Compound	Symmetry	System	Theory	Remark	ΔE_sub [eV]
trigonal Hf4S3Se5	P3m1	Te(Se) (site 4 of 5), substituted fraction x = 1/20	HSE06+D3(BJ)	doubtful: it includes the strain energy of another functional's geometry	1.02
cubic CaAgRhH6	F-43m	In(Ca), substituted fraction x = 1/8	mBEEF	doubtful: it includes the strain energy of another functional's geometry	4.66
orthorhombic CaSnO3	-	S(O) (next to 2 Ca and 2 Sn), substituted fraction x = 1/24	PBEsol	-	3.63
tetragonal Be2SSe	P-4m2	Te(S), substituted fraction x = 1/16	PBEsol	-	1.88